Calculated properties

crystal  space group  case  theory  remark  result
Mo(110)-(2×1)-O (θ = 1/2, 3-fold hollow sites)  -  surface Mo atom (bonded to 2 H, O and 10 Mo; 1.1 Å below the adsorbate-free surface's top heavy atom) beside the adsorbed product of the step H2 → H* + H* (H2 dissociates at a bond to H), coverage 0.89 per nm²  r²SCAN+rVV10  the product may have lower forms  shortest Mo–H bond length 1.86 Å; max. Mo-H bond distance 2.06 Å; internuclear distance of the molybdenum-oxygen bond 2.06 Å; smallest bonded Mo–Mo distance 2.65 Å; max. Mo-Mo bond distance 3.22 Å
zincblende SiC  -  vacant Si site complexed with C-site O (Va_Si–O_C), 3C polytype, charge -1, spin 1/2, about Cs symmetry, nucleus: C with 3 Si at 1.83 Å, with the most spin  HSE06  -  A_iso(¹³C) 131 MHz; anisotropic ¹³C HFC A_aniso (A∥ = A_iso + 2A_aniso) 58.0 MHz; Voronoi spin population of the atom 0.667 electrons; Ns↑ − Ns↓ in the atom's PAW sphere 0.029 electrons; Np↑ − Np↓ in the atom's PAW sphere 0.330 electrons
α-cristobalite SiO2(101) surface with 4.9 single silanol groups per nm²  -  band of the bend of OH bonded to Si (2 modes per cell) at the reacting site after the step O-H* + Si(nPr)Cl3 → O-Si(nPr)Cl2* + HCl, 1.6 nm² cell  r²SCAN+rVV10  not checked against measurements; the product may have lower forms; less sure, as it couples to atoms that were held  IR band intensity per simulation cell (electric field along the surface normal) 73 km/mol
a free-standing (001) film of 6 cation layers cut from tetragonal (P42/nmc) Hf0.5Zr0.5O2  -  indexed on a 3.6 × 3.6 × 5.2 Å cell, Hf and Zr in alternate planes, with 2 NH3 taken up on each face per 26 Å² cell  one-shot HSE06 on r²SCAN+rVV10 orbitals and geometries  not checked against measurements; it may have no barrier to the lower form; sensitive to the arrangement of H; only metastable; the k-mesh can miss a band edge  E_vac − E_CBM(bulk) averaged over both faces -0.64 eV
gas-phase dissociative electron attachment e⁻ + GaH3(NHMe2) → GaH2(NHMe2) + H⁻  -  -  ωB97M-V//ωB97X-D3(BJ)  not checked against measurements  thermodynamic threshold (T = 0 K) 2.80 eV
the first transition state in the aqueous cleavage of the Si-F bond of Si(SiH3)3-F (a cluster model of silicon after a halogen's etch) by water (helped by F⁻)  -  3 further explicit waters, etchant at 1 mol/L, associative path; at this point: Si-O forms and 2 H transfers  B3LYP-D4/C-PCM  -  distance between the central Si and the leaving F 1.867 Å; unsigned wavenumber of the imaginary mode 431 1/cm; length of the forming Si–O bond 1.853 Å; attack angle relative to the bond to the leaving group 178 °
bare W(110)  -  surface W atom (bonded to H and 10 W, and to B of the adsorbate; level with the adsorbate-free surface's top heavy atom; one of 2 alike) beside reacted B2H6 (split into BH3 (on W), BH2 (on W) and H (on W)), coverage 0.88 per nm²  r²SCAN ΔSCF on r²SCAN+rVV10 geometries  its lab check passed, but had no case like this; other products may be lower  EB(W 4f7/2) (EF = 0, calibrated to one experimental line) 31.13 eV; W 4f7/2 binding energy shift relative to the substrate peak -0.26 eV; ΔBE_initial(W 4f7/2) vs. substrate peak -0.18 eV; W 4f7/2 final-state shift vs. the substrate line -0.08 eV
a free-standing (100) film of 8 cation layers cut from tetragonal (P42/nmc) ZrO2  -  indexed on a 3.6 × 3.6 × 5.2 Å cell, with 1 × (O replaced by 2 Cl) on each face per 37 Å² cell  LDA on r²SCAN+rVV10 geometries  not checked against measurements  surface formation energy (mean of both faces, relative to the crystal and free HCl and H2O at 0 K) 0.59 J m⁻²; excess energy over the bulk monoclinic (P21/c) polymorph and free HCl and H2O molecules at 0 K 226.8 meV per cation; energy of the uncleaved crystal above the bulk monoclinic phase (space group P21/c) 54.7 meV per cation; absolute vacuum-level difference between the two surfaces 0.02 eV
clean platinum (111) surface  -  reaction RuCpEt(CO)2 → Ru(C5H5)Et(CO)* + CO* (RuCpEt(CO)2 = dicarbonyl(cyclopentadienyl)(ethyl)ruthenium), 1.07 nm² cell  r²SCAN+rVV10  not checked against measurements; its electronic state is in doubt  E(adsorbed products) − E(separated reactants), with the surface annealed -3.19 eV
H/Si(110) (1 H on each first-layer Si)  -  methylsilane adsorbed, 1.25 nm² cell  optB88-vdW//r²SCAN+rVV10  not checked against measurements  molecular E_ads, negative for exothermic adsorption -0.29 eV
a-In–Ga–Zn–O with cation ratio In:Ga:Zn = 4:1:1  -  O atom (bonded to 4 In; 2.87 Å from the defect) at interstitial H (charge -1; as a hydroxyl; nearest metals Ga at 2.3 Å, In at 2.4 Å, In at 2.6 Å, Zn at 2.7 Å and In at 2.7 Å)  r²SCAN  not checked against measurements; a learned potential made the glass; metals trap two of the electrons, and in HSE06 such forms are almost never as stable as charge +1; without the cell's charged background, about 0.2 eV higher per unit of positive charge; with the core hole its sign may differ  ΔEB(O 1s, initial state) with respect to the pristine-film O average 0.00 eV; defect-induced initial-state shift in the O 1s binding energy of the same atom 0.17 eV
low-density a-InGaZnO4 (ρ = 4.75 g/cm³)  -  O atom (neighbours Zn at 1.87 Å (which has 4 O), Zn at 1.99 Å (4 O), Zn at 2.06 Å (5 O), In at 2.24 Å (5 O)), defect-free, quenched sample 3  LAK ΔSCF on r²SCAN geometries  not checked against measurements; a learned potential made the glass  O 1s core-level shift (CLS) from the mean O binding energy in the pristine film -0.35 eV
MgO  Fm-3m  vacancy of Mg next to a vacancy of O, charge -1, spin 1/2, about C4v symmetry, nucleus: O with 6 Mg at 2.09 to 2.12 Å, 3.59 Å from the atom with the most spin, mean of 4 alike  DD-PBE0 on HSE06 geometries  -  isotropic hyperfine parameter a for ¹⁷O -0.96 MHz; anisotropic part b of the ¹⁷O hyperfine interaction (A∥ = a_iso + 2b) -0.12 MHz; oxygen-17 quadrupole coupling constant (QCC) 0.03 MHz; Voronoi spin population of the atom 0.000 electrons
AlN(10-10), with one F on each top Al and one H on each top N, after replacing 6.5 N per nm² by 3 F each  -  reaction N(surface) + 3/2 F2(g) → 3 F(surface) + 1/2 N2(g), 0.93 nm² cell  HSE06//r²SCAN+rVV10  not checked against measurements; a rebuilt layer, which a real surface needn't reach  integral reaction energy at this coverage, averaged from zero coverage -10.59 eV
dissociative electron capture by TiF(OH) in the gas phase giving TiF + OH⁻  -  -  ωB97M-V//ωB97X-D3(BJ)  not checked against measurements  thermodynamic threshold (T = 0 K) 3.49 eV
saddle point for the gas-phase MoOCl3 + HI → MoOCl2I + HCl protonolysis reaction  -  doublet path  ωB97X-D3(BJ)  -  imag. freq. (abs. value) 642 1/cm; net Hirshfeld charge on the first reactant moiety -0.14 e; summed atomic spin populations Σρ_spin of the reactant 1 fragment 0.98
gas-phase reaction SnMe3Br → SnMe2Br + Me  -  -  a collision-limit estimate on r²SCAN-D4//PBE0-D3(BJ)  not checked against measurements  log10(k∞,max/s⁻¹) at 200 °C -9.9; log10(k∞,max/s⁻¹) at 300 °C -4.9; log10(k∞,max/s⁻¹) at 400 °C -1.4
cristobalite-like GeSe2  I-42d  N on Se's site  DD-RSH-CAM  a lower state may be missing; this method missed its lab check on levels  ZPL of the conduction-band-to-defect transition (initial charge state 0) 1.98 eV; reorganization energy for electron capture by the q = 0 defect 0.58 eV; mean phonon energy of the q → q − 1 electron-capture transition with q = 0 38 meV; lower limit on the Huang–Rhys factor for electron capture by a center of charge 0 15.4; classical nonradiative multiphonon (NMP) barrier for electron capture in charge state 0 0.84 eV; luminescence peak if a centre of charge 0 captures an electron radiatively 1.40 eV
polar orthorhombic HfO2 with Sn substituting for 6.25% of the cations  -  (111) film at +2% biaxial strain, one quasi-random Hf30Sn2O64 cell  r²SCAN+rVV10  -  V/N_cation 33.92 Å^3; avg. polar displacement of anions vs. ideal fluorite lattice sites 0.251 Å; mean of the two in-plane normal stresses (positive in tension) 6.2 GPa
silicon monovacancy near the interface of SiO2 with the (110) face of silicon  -  2.9 Å into the Si from interface 1, at a site bonded to 4 Si  HSE06  one site in one model; a nearby site is lower; a lower state of another sort isn't counted; this method missed its lab check  spacing of the (q/q−1) and (q+1/q) charge transition levels, U_eff = ε(q/q−1) − ε(q+1/q), at q = 0 0.72 eV; spacing of the (q/q−1) and (q+1/q) charge transition levels, U_eff = ε(q/q−1) − ε(q+1/q), at q = -1 0.36 eV
In_Ni substitutional defect in the first atomic layer of the Ni-terminated δ-Ni2Si(100) surface  -  axes b < a < c, In relaxes off the site  RPBE on rescaled rev-vdW-DF2 geometries  the same calculation in rev-vdW-DF2 missed its lab check on pure metals  ΔE_seg (this site minus the equivalent site at 4.4 Å depth) -2.77 eV
reactant complex of the gas-phase protolysis Cu(Me-amd) + HI → CuI + HMe-amd  -  singlet; HMe-amd: N,N'-dimethylacetamidine, Me-amd: N,N'-dimethylacetamidinate  PBE0-D3(BJ)//ωB97X-D3(BJ)  not checked against measurements  H(298 K) − ΣH(free reactants, 298 K) -107.2 kJ mol⁻¹
additional O atom in a-Ru72B28  -  in one cell, at the most stable site, with nearby atoms B 1.44, Ru 2.04, Ru 2.10, Ru 2.16, Ru 2.44 Å away  r²SCAN  a learned potential made the glass  q_Bader(O) -1.30 e; est. partial vol. of O 8.2 Å^3; largest displacement magnitude among host atoms (on B) 0.83 Å
fragmentation of adsorbed Al(CH3)I into AlI and CH3 adspecies on Al-terminated Al3Ta(110)  -  -  harmonic transition-state theory on r²SCAN+rVV10//rev-vdW-DF2  the same calculation in rev-vdW-DF2 missed its lab check on barriers; the surface itself rearranges; the saddle has no imaginary mode on a rigid slab  log10(k_rev/s⁻¹) at 300 °C, per site at unit coverages 11.0